Within r²SCAN+rVV10//rev-vdW-DF2, the reaction Ni(dmap)2(g) + 3 SiH2Cl2(g) → NiSi2(s) + CH3N(CH3)CH2C(CH3)O(g) + CH3CHCH2(g) + CH3NCH2(g) + SiCl2(g) + H2(g) + 4 HCl(g) + H2O(g) (dmap: 1-dimethylamino-2-propoxide) (remark: this method missed its lab check, putting depositions too far uphill) is found to have a reaction energy without zero-point or thermal corrections of 5.59 eV, a ΔG at 200 °C with each gas at 1 bar of 0.53 eV, a ΔG at 300 °C with each gas at 1 bar of -0.43 eV and a ΔG at 400 °C with each gas at 1 bar of -1.39 eV.
A defect pair of lanthanum at the hafnium position and carbon at the oxygen position in o-HfO2 (Pca2_1, No. 29) (most favourable atomic arrangement for each defect charge) was studied in HSE06 hybrid DFT (remark: the supercell may bias an open shell's anisotropy; not checked against measurements), where its (0/-1) charge transition level above the VBM at -1.5% hydrostatic volume change equals 3.265 eV, its (0/-1) charge transition level above the VBM at +1.5% hydrostatic volume change equals 3.280 eV, its thermodynamic transition level ε(0/-1) relative to the valence band maximum under -2% biaxial strain in the (001) plane equals 3.175 eV and its thermodynamic transition level ε(0/-1) relative to the valence band maximum, uniaxial stress along [100] giving -1% strain equals 3.231 eV.
A defect pair of hafnium at the silicon position and germanium at the silicon position in beta-N4Si3 (spin state with total moment 0 μB for defect charge 0 and 1 μB for defect charge -1) was studied in r2SCAN meta-GGA (remark: one charge is never the lowest (negative U); the pair isn't bound at some charges; such values missed their lab check), where its reorganization energy in charge state 0, from the optimized geometry of charge state -1 equals 1.12 eV, its S (q = 0, from the q = -1 geometry) equals 26, its energy of the effective phonon mode at charge 0, 1D configuration coordinate for the 0/-1 transition equals 37 meV, its reorganization energy in charge state -1, from the optimized geometry of charge state 0 equals 0.87 eV, its S (q = -1, from the q = 0 geometry) equals 21 and its energy of the effective phonon mode at charge -1, 1D configuration coordinate for the 0/-1 transition equals 34 meV.
Manganese at the aluminum position in AlGa3P4 (P-43m, No. 215) (chemically ordered alloy) was studied in HSE06 hybrid DFT (remark: this method missed its lab check), where its lowest stable charge state q equals -1 e.
Within r2SCAN meta-GGA, an O atom (bonded to 1 In and 3 Zn at 1.95 to 2.18 Å) in amorphous indium zinc oxide with an atomic In:Zn ratio of 1:5 (melt-quench model no. 4, without defects) (remark: such values missed their lab check; a learned potential made the glass) is found to have an oxygen-17 quadrupolar coupling C_Q of 0.46 MHz and an asymmetry parameter η of the electric field gradient tensor of 0.60.
Within optB88-vdW//rev-vdW-DF2, the reaction Ni(tmeda)Cl2* → Ni(tmeda)Cl* + Cl* on Al/Ni-terminated NiAl(110) precovered with 5.5 C2H5 per nm² (1.64 nm² cell, tmeda: tetramethylethylenediamine) (remark: the same calculation in rev-vdW-DF2 missed its lab check on clean surfaces' barriers; the layer has a lower arrangement that the search missed; the saddle has no imaginary mode on a rigid slab; the layer rearranges into a higher form than its reference, and a lower one may exist; the search may have missed a lower arrangement of the layer; any barrier to entering the layer is left out) is found to have an apparent activation energy relative to the gas-phase reactant of -0.79 eV.
Rhenium at the silicon position in 4H-CSi (4H, Si(h) site, charge state +1, 2 unpaired electrons) was studied in r2SCAN meta-GGA, where its on-site force constant of Re along the softest direction equals 29.3 eV/Å², its on-site force constant of Re along the intermediate principal axis equals 29.4 eV/Å² and its on-site force constant of Re along the stiffest direction equals 29.4 eV/Å².
Within HSE06 on r²SCAN geometries, a Ga atom (bonded to 4 O; 3.52 Å from the defect) at an O vacancy holding one H (charge +1; as H on metal; the missing O was bonded to 2 Ga and 2 Zn; nearest metals Ga at 2.2 Å, Zn at 2.4 Å, Ga at 2.4 Å, Zn at 2.6 Å and Ga at 3.5 Å) in amorphous gallium zinc oxide with an atomic Ga:Zn ratio of 2:1 (remark: such values missed their lab check; a learned potential made the glass; the sign means little, as η is near 1) is found to have a quadrupole interaction constant C_Q of the ⁷¹Ga nucleus of -10.1 MHz.
Within LDA on r²SCAN+rVV10 geometries, an unsupported (101) nanosheet comprising 6 cationic layers of t-ZrO2 (P42/nmc) (indexed on a 3.6 × 3.6 × 5.2 Å cell, bare, doped with 1 N for O and 1 F for O per 45 Å² cell, dopants in the second cation layer) (remark: the same calculation in r2SCAN+rVV10 missed its lab check) is found to have a segregation energy E_seg relative to the slab center (negative = favorable) of 0.002 eV per N.
Within ωB97X-D3(BJ), the transition state of the gas-phase silylation Ta((CH3)3CN)(N(CH3)2)3 + SiH2Cl2 → Ta((CH3)3CN)(N(CH3)2)2(SiHCl2) + HN(CH3)2 (reaction path with spin multiplicity 1) is found to have a length of the breaking Ta–N bond of 2.13 Å, a Mayer bond order of the breaking Ta–N bond of 0.66, a length of the breaking H–Si bond of 1.91 Å, a Mayer bond order of the breaking H–Si bond of 0.70, a forming Ta–Si bond length of 3.99 Å and a Mayer bond order of the forming Ta-Si bond of 0.03.
Interstitial Ar in Mo3Al (Pm-3n) (most stable site, Ar next to 3 Mo and 2 Al) was studied in r2SCAN meta-GGA, where its Ar LVM energy (lowest of 3 modes, fixed host) equals 19 meV, its intermediate ħω of the three localized Ar modes in a rigid host lattice equals 48 meV and its highest vibrational mode energy ħω of Ar (host atoms fixed) equals 48 meV.
amorphous Ti35Al15N50 with one Ti atom replaced by Y (average over sites) was studied in r2SCAN meta-GGA (remark: not checked against measurements; a learned potential made the glass; other atoms move most in some hops; some hops end in hardly any well; only 1 site gave a value; sites were chosen for an easy hop of the host's atom), where its vacancy-mechanism activation energy referenced to Ti self-diffusion, ΔE_m − E_b with E_b positive for attraction equals -1.28 eV.